one added water molecule (whole or as two hydroxyls) in amorphous In-Ga oxide (In:Ga = 1:1), at a site beside a void where it rests at charge 0 as two hydroxyls, with O bonded to In at 2.13 Å, In at 2.21 Å, and O bonded to In at 2.13 Å, In at 2.14 Å, Fermi level at the conduction band minimum, against water vapour; HSE06 (relaxed in HSE06) (remark: a learned potential made the glass; not checked against measurements, and a related check on crystals missed; without dispersion; one site in one model); formation energy of the defect in the 0 charge state: -0.68 eV
amorphous Si₄₄O₆₆ cell representing SiOₓ at x = 1.5, one H2O molecule, single-cell bottleneck in a ring containing 6 silicon and 6 oxygen atoms, center-to-nearest-atom distance 2.13 Å in the pristine glass, closest approach 1.79 Å between H and O, evaluated at the transition state; r²SCAN+rVV10 (remark: the glass is a bond-switching model); 7th highest harmonic frequency of the guest (host atoms fixed): 340 cm-1; 8th highest harmonic frequency of the guest (host atoms fixed): 310 cm-1
the Σ3 (111)[1-10] symmetric tilt grain boundary in bcc Mo; r²SCAN + Landauer transport (remark: this method missed its lab check); Sharvin-corrected specific resistance: 0.785 fΩ m²; average electron reflection coefficient: 48.7 %; areal Landauer conductance: 0.6212 ×10¹⁵ S/m²
a-In–Ga–Zn–O with cation ratio In:Ga:Zn = 2:1:1, Zn atom (bonded to 4 O; 3.77 Å from the defect) at an O vacancy holding one H (charge +1; as H on metal; the missing O was bonded to 2 In and 1 Ga; nearest metals In at 2.1 Å, In at 2.4 Å, Zn at 2.6 Å, Ga at 2.7 Å and Zn at 3.1 Å); HSE06 on r²SCAN geometries (remark: such values missed their lab check; a learned potential made the glass); ⁶⁷Zn quadrupole coupling C_Q (eQV_zz/h): -23.2 MHz
amorphous InGaZnO4 of low density (5.53 g/cm³), Zn atom (bonded to 4 O; 2.43 Å from the defect) at interstitial H (charge -1; as a hydroxyl; nearest metals Ga at 2.2 Å, Zn at 2.4 Å, In at 2.7 Å, Ga at 2.8 Å and Zn at 2.9 Å); r2SCAN meta-GGA (remark: not checked against measurements; a learned potential made the glass; metals trap two of the electrons, and in HSE06 such forms are almost never as stable as charge +1; includes a lasting rearrangement of the glass; without the cell's charged background, about 0.2 eV higher per unit of positive charge; with the core hole its sign may differ); ΔEB(Zn 1s, initial state) with respect to the pristine-film Zn average: -0.06 eV; ΔEB(Zn 1s, initial state) with respect to the same site in the defect-free cell: -0.04 eV
gas-phase reaction ReO3Et → ReO3 + Et; ωB97M(2)//PBE0-D3(BJ); bond dissociation energy at 298 K (as an enthalpy): 331.4 kJ mol⁻¹
In(OH)₂ + F⁺ + 2e⁻ channel in the electron ionization of gas-phase InF(OH)₂; PBE0-D3(BJ)//ωB97X-D3(BJ) (remark: not checked against measurements); thermodynamic threshold energy at 0 K: 21.84 eV
the reaction HCHO* → HCO* + H* on Si-terminated C49-TiSi2(021) (axes a < c < b); r²SCAN+rVV10//rev-vdW-DF2 (remark: not checked against measurements; the surface itself rearranges); reaction energy with each species adsorbed separately: 0.44 eV
isolated Co adatom on Cu(111) under 3% biaxial tensile strain; transition-state theory on RPBE with r²SCAN+rVV10's prefactor (remark: not checked against measurements; only a scale, as the barrier is under 3 kT); rate constant k_hop(25 °C) per path, easiest direction: 3.7e+11 s⁻¹; rate constant k_hop(100 °C) per path, easiest direction: 5.3e+11 s⁻¹; rate constant k_hop(250 °C) per path, easiest direction: 8e+11 s⁻¹; rate constant k_hop(400 °C) per path, easiest direction: 1e+12 s⁻¹
anatase TiO₂ with 1 Ti replaced by Hf in a supercell of 8 formula units, space group P-42m, zero stress, ideal anatase axes with a ≤ b; DFT (PBEsol) (remark: not checked against measurements); unit-cell edge length a: 3.795 Å; unit cell parameter b: 3.795 Å; unit-cell dimension c: 9.704 Å; cell volume divided by the number of formula units: 34.93 Å3
TiTaN2 in I41/amd, Cu on Ti's site, an ordered alloy; PBEsol on r²SCAN geometries (remark: not checked against measurements); defect formation energy of dissolved Cu, chemical potentials fixed by bulk Cu and bulk Ti: 4.32 eV
gas-phase dissociative ionization e⁻ + EtSH → C2H5⁺ + SH + 2 e⁻, parent molecule: ethanethiol; ωB97M-V//ωB97X-D3(BJ) (remark: not checked against measurements); thermodynamic threshold energy at 0 K: 11.13 eV
CNH2 adsorbed on Al-terminated θ-CuAl2(001); rev-vdW-DF2; Bader charge on the adsorbate (net): -2.08 e; adsorbate-induced work function change, one adsorbate per 1.46 nm²: -0.35 eV; upper end of the adsorbate's harmonic vibrational spectrum: 3409 cm-1
gas-phase dissociative ionization e⁻ + In(EtCp)Me2 → InMe2 + EtCp⁺ + 2 e⁻; PBE0-D3(BJ)//ωB97X-D3(BJ) (remark: not checked against measurements; a ground state's spin is unsure); thermodynamic threshold energy at 0 K: 10.28 eV
SiH₄ on an unpassivated Si(100) wafer surface, p(2×2) with buckled dimers, molecular adsorption, coverage 0.85 nm⁻²; RPA@PBEsol//r²SCAN+rVV10 (remark: not checked against measurements; at best metastable, as a reacted form is lower in r2SCAN+rVV10); ΔE_ads (negative means binding): -0.22 eV
amorphous Al2O3 with 7.2 OH per nm², reaction BuPO3H2 → O2P(OH)Bu* + H* (by O-H scission; BuPO3H2 = butylphosphonic acid), 1.11 nm² cell, gas at 10 Pa; transition-state theory on r²SCAN+rVV10 (remark: this method missed its lab check on sticking probabilities; one patch of a glass that a learned potential made; other bonds change too; the product can fall back, so it assumes a further step that takes 1 s; the slab has a lower form; with estimated vibrations); log10 of the site-normalised net rate (s⁻¹) at 150 °C, parallel reactions not considered: -2.3; log10 of the site-normalised net rate (s⁻¹) at 250 °C, parallel reactions not considered: -1.5; log10 of the site-normalised net rate (s⁻¹) at 350 °C, parallel reactions not considered: -0.9; log10 of the site-normalised net rate (s⁻¹) at 450 °C, parallel reactions not considered: -0.7
reaction Co(acac)3(g) + 3/2 SiH3Cl(g) → CoSi(s) + 9/4 CH3CHCHC(CH3)O(g) + 1/2 SiHCl3(g) + 15/4 CO(g) + 7/2 H2(g), acac: acetylacetonate; rev-vdW-DF2 (remark: this method missed its lab check, putting depositions too far uphill); reaction energy (electronic): 5.03 eV; free energy change of the reaction at 200 °C, 1 bar of each gas: -1.22 eV; free energy change of the reaction at 300 °C, 1 bar of each gas: -2.36 eV; free energy change of the reaction at 400 °C, 1 bar of each gas: -3.50 eV
gas-phase reaction GeCl3(OiPr) → GeHCl3 + Me2CO; CCSD(T)//PBE0-D3(BJ) (remark: not checked against measurements); enthalpy of activation, ΔH‡, at T = 298 K for one step: 258.1 kJ mol⁻¹
freestanding (001)-oriented monoclinic ZrO₂ (P21/c) thin film with a thickness of 6 cation layers, equilibrium in-plane lattice, per-area values based on the as-cut area, adsorbate-free; HSE06 on r²SCAN+rVV10 geometries (remark: not checked against measurements; the film left that phase as it relaxed, and what it became depends on the search); surface excess energy per unit area relative to the parent crystal, averaged over both sides: 0.979 J/m2; relative energy ΔE referenced to monoclinic P21/c bulk: 273.3 meV per cation; abs(E_vac(top face) − E_vac(bottom face)): 0.00 eV
bare Pt(111), reaction MoCl5 → MoCl4* + Cl* at a full inhibitor layer of acetic acid (bound by AcOH → C2H3O2* + ½ H2; 7.2 per nm²), less one molecule per cell,, 1.67 nm² cell, gas at 10 Pa; transition-state theory on optB88-vdW//r²SCAN+rVV10 (remark: not checked against measurements; each molecule is taken to wait as the bound ion; the adsorbed precursor is ionized, so this holds only at about one per cell; the inhibitors move aside, over an unknown barrier; with estimated vibrations); base-10 logarithm of the unimolecular rate constant from the adsorbed state in s⁻¹ at 400 °C: -0.6
CH₃C(CH₃)OH* → CH₃C(CH₃)O* + H* on Ni(111); optB88-vdW//rev-vdW-DF2 (remark: the same calculation in rev-vdW-DF2 missed its lab check); forward activation barrier from the adsorbed reactant: 0.70 eV
gas-phase dissociative ionization e⁻ + SiCl2(OMe) → SiCl2⁺ + OCH3 + 2 e⁻; PBE0-D3(BJ)//ωB97X-D3(BJ) (remark: not checked against measurements); thermodynamic threshold energy at 0 K: 12.46 eV
dopant–vacancy pair (Al on the Hf site, O vacancy) at the head-to-tail 90° (011) domain wall in the Pca21 phase of HfO₂, a twin that exchanges b and c, by the operation (a,c,b), charge +1, defect at (0, 0, 0) and (0.25, -0.25, -0.25) of the non-polar parent's cell, 3-fold O site, one defect per 74 Å² of wall; r²SCAN+rVV10; shortest aluminum bond at the most stable domain-wall position: 1.82 Å; Bader charge of Al at its most stable site at the domain wall: 2.58 e; shortest Al bond length in the preferred domain: 1.87 Å; Bader partial charge of the aluminum atom in its preferred domain: 2.59 e
orthorhombic Li₂PtH₂ in Immm, no. 71, r2SCAN-relaxed structure, a < b < c; LAK + Boltzmann transport with a constant relaxation time (remark: the same calculation in r2SCAN missed its lab check on Hall coefficients for a constant mean free path; the mean Hall coefficient's sign depends on the scattering that is assumed; so anisotropic that a polycrystal's value can lie far from the mean; numerically unsure, as it hardly conducts in one direction); normal Hall coefficient at 295 K (low field along a, negative for n-type conduction): -0.085 ×10⁻¹⁰ m³/C; ordinary Hall coefficient R0 at 295 K in a weak field parallel to b (negative for electron-like carriers): 6.50 ×10⁻¹⁰ m³/C; low-field ordinary RH (295 K, H ∥ c): -0.763 ×10⁻¹⁰ m³/C; orientationally averaged weak-field ordinary Hall coefficient at 295 K: 1.89 ×10⁻¹⁰ m³/C